Calculated properties

When an O atom (neighbours Ga at 1.87 Å (which has 4 O), Ga at 1.88 Å (2 O), Zn at 1.98 Å (4 O); 2.81 Å from the defect) at an O vacancy with one H 2.8 Å away (charge 0; as H on metal; the missing O was bonded to 2 In and 1 Ga; the metals nearest to the vacant site are Ga at 1.8 Å, Ga at 2.3 Å, In at 2.4 Å, Zn at 2.5 Å and In at 2.9 Å) in amorphous oxide with a metal composition of In:Ga:Zn = 4:2:3 is calculated with LAK on r²SCAN geometries (remark: a learned potential made the glass; it may ionize in a larger cell; this form is never the stable one in HSE06), the atomic s spin population ρs in the PAW sphere is 0.007 electrons and the p-projected spin density integrated over the atomic PAW sphere is 0.048 electrons.
When O diffusion along the Σ5(310)[001] symmetric tilt GB in bcc W is calculated with r²SCAN (remark: this method missed its lab check), the substitutional O energy relative to the most stable O site there is 1.56 eV and the excess energy of O on an interstitial site over the most favorable O configuration there is 0.00 eV.
We ran r²SCAN+rVV10 on the etch step (*Si)2(*SiH)SiH + H(g) → (*Si)2SiH2 + *SiH• (H• breaking the Si-Si dimer bond; biaxially strained by +2%) on Si(100)-(2×1):H with one H per dimer atom (computational cell spanning 1.23 nm² in the surface plane) and found that its ZPE(product) − ZPE(separated reactants) is 0.17 eV.
We ran LAK on r²SCAN geometries on tungsten-doped c-SrTiO3 (Pm-3m) (W on 12.5% of Ti sites, 2.1×10²¹ W atoms per cm³) (periodically doped with neutral impurities, r2SCAN cell parameters from before doping, excluding SOC) (remark: not checked against measurements) and found that its doping-induced shift of the lowest sublevel of the split valence band edge is -0.421 eV, its spectral weight w of the lowest-lying state split from the VB edge is 33 %, its Ev(doped) − Ev(undoped) for the second-lowest sublevel of the split edge is -0.152 eV and its spectral weight of the second-lowest VBM-derived level is 66 %.
When the aqueous conversion of [RuO(C3H2O4)(H2O)3] (octahedral, triplet, ligand bound by 2 carboxyl O) to [Ru(C3H2O4)(OH)2(H2O)] (trigonal bipyramidal, singlet, ligand bound by 2 carboxyl O) (balanced by liquid water; ligand, in any protonation state: malonate) is calculated with ωB97M-V/SMD//B3LYP-D4 with no outer waters (remark: not checked against measurements), the standard ΔG at 25 °C is 22.0 kJ/mol.
When interstitial C near the interface of amorphous HfO2 on amorphous In3GaZn2O8 (0.9 Å into the amorphous In3GaZn2O8 from interface 2, bonded to 3 O at charge +4, bonded to 1 In + 2 O at charge +2) is calculated with HSE06 (remark: one site in one model; includes a wider rearrangement of the stack; not converged with the cell's size; its depth differs with its charge; this method missed its lab check), the U_eff = E(q+1) + E(q−1) − 2E(q) at q = +3 is -2.51 eV.
When an In atom (bonded to 5 O; 3.26 Å from the defect) at an O vacancy holding one H (charge -1; as H on metal; the missing O was bonded to 1 In and 2 Zn; nearest metals Zn at 1.8 Å, Zn at 2.0 Å, In at 2.1 Å, In at 3.3 Å and Ga at 3.4 Å) in amorphous oxide with a metal composition of In:Ga:Zn = 3:1:2 is calculated with LAK on r²SCAN geometries (remark: such values missed their lab check, which had only other elements; a learned potential made the glass; it may ionize in a larger cell; metals trap two of the electrons, and in HSE06 such forms are almost never as stable as charge +1), the ¹¹⁵In C_Q is -178 MHz.
We ran r²SCAN+rVV10 on the reaction Zr(OCH3)3* + CH3OH(g) → Zr(OCH3)4* + H* (on O) at a top Zr atom (originally bonded to 6 O) on clean m-ZrO2(-111) (simulation cell with a 1.33 nm² cross-section parallel to the surface) (remark: not checked against measurements; a state may be metastable) and found that its ΔE of ligand uptake is -0.88 eV.
We ran r²SCAN on the vacancy–C complex (VW–CS) in 2H-tungsten disulphide (P6_3/mmc) (2H polytype, at the measured lattice, charge 0, C1 symmetry, local vibrational mode: the 6th highest of 6, mostly of atoms other than the defect's C, in a phonon gap) (remark: its lab check passed, but had no case like this) and found that its harmonic frequency ω is 257 1/cm and its harmonic vibrational wavenumber after ¹²C → ¹³C isotopic substitution of the defect's C is 256 1/cm.
We ran HSE06 on S on N's site next to Ti on Al's site in wurtzite AlN (P63mc) (charge 0, spin 1, about C3v symmetry, nucleus: Ti with 4 N at 2.04 to 2.42 Å and 1 S at 2.35 Å, part of the defect and with the most spin) (remark: not checked against measurements) and found that its ⁴⁷Ti QCC is -0.67 MHz.
When the band of the symmetric Co-Cl stretch of Cl bonded to three Co (mixed with the motion of the slab's own bonds; one mode per cell) at the reacting site after the step HfCl4 → HfCl3* + Cl* on adsorbate-free Co(0001) (cell covering 0.8 square nanometres) is calculated with r²SCAN+rVV10 (remark: such values missed their lab check in r2SCAN+rVV10; the product may have lower forms), the harmonic frequency ω is 311 1/cm.
We ran PBEsol + non-self-consistent spin-orbit coupling on rescaled r²SCAN geometries on a free-standing 1.17 nm thick (001) film of TaAs (I41md) (8 atomic layers, unlike faces with the top one Ta-terminated, with 8.4 O atoms/nm² adsorbed in an ordered layer on the top face, 300 K, current along the more conductive in-plane <100> axis) (remark: not checked against measurements) and found that its ballistic Landauer conductance per width is 5.01 G₀/nm, its ballistic conductance per unit cross-sectional area is 0.333 ×10¹⁵ S/m², its ballistic conductance per unit area relative to bulk is 10.1 and its bulk-normalized conductivity (CRTA, same τ as bulk) is 12.8.
When the bcc Mo(001) / hcp Ru(10-10) junction (listed from the bottom up, matched at 7:6 surface cells, strained by up to 1.5%, each crystal's close-packed rows turned from the last one's by 11°) is calculated with r²SCAN (remark: an idealized interface; the two crystals' first layers interlock; a lower structure may exist), the interlayer distance between the lower Mo and the upper Ru is 0.20 angstrom.
We ran LAK on r²SCAN geometries on Ce-doped α-Ga2O3 (R-3c) with 6.25% of the Ga sites substituted (2.6×10²¹ cm⁻³) (periodically doped with neutral impurities, r2SCAN cell parameters from before doping, excluding SOC) (remark: the same calculation in HSE06 missed its lab check; dopant states pin the Fermi level, so the carrier count is an estimate) and found that its optical effective mass along the c axis (undoped host, rigid bands, same electron concentration) is 0.289 mₑ and its optical effective mass normal to c of the undoped host at the same electron density in the rigid-band approximation is 0.283 mₑ.
When a Cl atom (bonded to Mo, and to Si of the surface) of intact adsorbed MoO2Cl2 on bare Si0.5Ge0.5(100) in the p(2×2) buckled-dimer reconstruction (at a coverage of 0.82/nm²) is calculated with r²SCAN ΔSCF on r²SCAN+rVV10 geometries (remark: its lab check passed, but had no case like this; one random arrangement of the alloy; at best metastable, as a reacted form is lower; less sure, as electrons probably drifted into a level that the hole pulls down), the EB(Cl 2p3/2) (adsorbate-free surface E_vac = 0, calibrated to one experimental line) is 204.54 eV.
We ran PBEsol on the band of the bend of OH bonded to Hf and Si (one mode per cell) at the reacting site after the step Hf-O-H* + HfCl4 → Hf-O-HfCl3* + HCl (earlier: HfCl4 binds at O-H and loses Cl as HCl, then H2O replaces the grafted group's Cl with OH, releasing HCl (three times)) on α-cristobalite SiO2(101) with 4.9 single silanols per nm² (1.6 nm² cell) (remark: not checked against measurements; the product may have lower forms; rough, from few k-points) and found that its IIR per cell (in-plane, x + y) is 98 km/mol.
When a Zn atom (bonded to 4 O at 1.90 to 2.08 Å) in amorphous Ga-Zn oxide (Ga:Zn = 1:2) (defect-free, quenched sample 3) is calculated with HSE06 on r²SCAN geometries (remark: such values missed their lab check; a learned potential made the glass), the C_Q (e²qQ/h) of ⁶⁷Zn is -22.9 MHz.
We ran LAK on r²SCAN geometries on an O atom (bonded to 1 Ga and 2 Zn; 2.68 Å from the defect) at an O vacancy (charge 0; the missing O was bonded to 1 In and 2 Ga; nearest metals Ga at 1.6 Å, Ga at 1.6 Å, In at 2.9 Å, Ga at 3.1 Å and Zn at 3.1 Å) in amorphous oxide with a metal composition of In:Ga:Zn = 1:2:1 (remark: such values missed their lab check; a learned potential made the glass) and found that its C_Q (e²qQ/h) of ¹⁷O is 5.15 MHz.
We ran LAK on r²SCAN geometries on a Zn atom (bonded to 4 O; 3.59 Å from the defect) at interstitial H (charge +1; as a hydroxyl; nearest metals Zn at 2.4 Å, Zn at 2.6 Å, In at 2.7 Å, In at 2.9 Å and In at 2.9 Å) in amorphous indium zinc oxide with an atomic In:Zn ratio of 2:1 (remark: such values missed their lab check; a learned potential made the glass) and found that its C_Q (e²qQ/h) of ⁶⁷Zn is 18.1 MHz.
We ran PBEsol on HSE06 geometries on a substitutional Cr impurity at the Ti site (CrTi) in anatase (titania) (charge 0, spin 1, about C2v symmetry, nucleus: Cr with 6 O at 1.77 to 2.06 Å, part of the defect and with the most spin) (remark: not checked against measurements) and found that its nuclear quadrupole coupling e²qQ/h of ⁵³Cr is 20.8 MHz.
When Pt on Nb's site in ferroelectric LiNbO3 (R3c) is calculated with HSE06 (remark: this charge state isn't settled), the shortest Pt–O separation, defect charge +1 is 1.89 angstrom, the off-center displacement of Pt (charge state +1) is 0.17 angstrom, the shortest Pt–O separation, defect charge 0 is 1.89 angstrom, the off-center displacement of Pt (charge state 0) is 0.17 angstrom, the shortest Pt–O separation, defect charge -1 is 1.99 angstrom and the off-center displacement of Pt (charge state -1) is 0.17 angstrom.
We ran harmonic transition-state theory on rev-vdW-DF2 on the reaction Hf(HCl)Cp2(NH)Cl* → HfCp2(NH)Cl* + HCl* on Hf/N-terminated HfN(100) (remark: this method missed its lab check on barriers; an adsorbate's ring lies on the surface, and has nearly left its metal; the barrier may be far too high, as the path may not begin at the reactant's lowest pose; a reactant or product has no intact minimum) and found that its lg(k_fwd/s⁻¹) at 200 °C is -5.7, its lg(k_fwd/s⁻¹) at 300 °C is -2.3 and its lg(k_fwd/s⁻¹) at 400 °C is 0.1.
We ran PBEsol on (K,Nb)-substituted perovskite BaTiO3 with 2 K_Ba and 2 Nb_Ti in a 8-f.u. cell (single special quasi-random structure, zero-stress relaxed, space group Cm (No. 8), pseudocubic axes with a ≤ b ≤ c, monodomain, 0 K, constant-strain conditions) (remark: the same calculation in r2SCAN+rVV10 missed its lab check; the cell is polar, so this may be a frozen ferroelectric's response) and found that its lowest principal static dielectric constant is 39.8, its intermediate principal component of the diagonalized static dielectric tensor is 112 and its maximum principal static relative permittivity is 153.
When the reaction Hf* + F* + CH4(g) → Hf(CH3)* + HF(g) at a top Hf atom (originally bonded to 6 F) on HfF4(-111) (1.78 nm² cell) is calculated with r²SCAN+rVV10 (remark: not checked against measurements), the ΔE of ligand uptake is 2.43 eV.
We ran PBEsol on rescaled r²SCAN geometries on the substitutional Co-Mn pair (both on Cu sites) in copper (Cu) (Fm-3m) (108 sites, pair separation 2.56 Å, site-to-site distance 2.53 Å, 4 host atoms adjacent to both, ferromagnetic (parallel) spins) (remark: the same calculation in r2SCAN missed its lab check on indium's pairs in Cu and Ag) and found that its binding energy (positive for attraction) is 0.189 eV.
We ran r²SCAN on interstitial C (C(i)) in monoclinic zirconium dioxide (P2_1/c) (spin state with total moment 1 μB for defect charge +3 and 0 μB for defect charge +2, metastable form of the defect at charge +2) (remark: one charge is never the lowest (negative U); the host also self-traps holes; from an extrapolated curve; such barriers missed their lab check, and real ones can be far lower) and found that its Eb,p (classical, CC diagram, q = +2 before capture) is 0.00 eV.
When iron (Fe) (Im-3m) (pure shear stress on the (112) plane in the [11-1] direction) is calculated with PBEsol, the lowest phonon frequency at 21% shear strain (small-supercell wavevectors, translational modes excluded, negative if imaginary) is 3.39 THz.
When F on O's site next to La on Hf's site in monoclinic HfO2 (P21/c) (charge -1, spin 1/2, on the O site with 3 Hf at a mean 2.08 Å, about C1 symmetry, nucleus: Hf with 7 O at 2.04 to 2.25 Å, 5.62 Å from the atom with the most spin) is calculated with r²SCAN on HSE06 geometries (remark: this charge is never the stable one), the Voronoi atomic spin population ρ is 0.012 electrons.
We ran PBEsol on the band of the Mo-O stretch of O bonded to Mo (the higher in wavenumber of 2 such; one mode per cell) at the reacting site after the step S-H* + MoO2Cl2 → S-MoO2Cl* + HCl on Ge(100)-2×1 saturated with one SH and one H per dimer (SH groups aligned on one side of the row) (cell covering 1.3 square nanometres) (remark: not checked against measurements; the product may have lower forms; rough, from few k-points) and found that its IIR per cell (in-plane, x + y) is 140 km/mol.
We ran PBEsol on rescaled r²SCAN geometries on one F atom captured by the C monovacancy in tungsten carbide (WC) (P-6m2) (F coordination: 6 W + 8 C, vacancy E_f included, F ref.: HF with H2 evolved, C ref.: pure element) (remark: not checked against measurements) and found that its solution energy without ZPE correction is 3.66 eV and its solution energy with zero-point vibrational energy (ZPVE) evaluated at the r2SCAN level is 3.61 eV.
We ran HISS on a Ga vacancy near the interface of pseudomorphic Al0.5Ga0.5N on GaN(0001) (1.6 Å into the Al0.5Ga0.5N from interface 1, the Ga face, (0001), of GaN against Al0.5Ga0.5N, at a site bonded to 4 N, Fermi level at the VBM of GaN, against α-Ga) (remark: one site in one model; a broken-symmetry spin state; a hybrid's energy for a metal is a doubtful reference; not checked against measurements) and found that its E_f (q = +1) is 6.67 eV.
We ran detailed balance with unit sticking on RPBE//rev-vdW-DF2 on CH2CHNH2 surface species on a Ni2Al3(10-11) slab with aluminum termination (remark: the same calculation in rev-vdW-DF2 missed its lab check on binding energies) and found that its log10(k_des/s⁻¹) at 200 °C is 2.7, its log10(k_des/s⁻¹) at 300 °C is 5.4 and its log10(k_des/s⁻¹) at 400 °C is 7.3.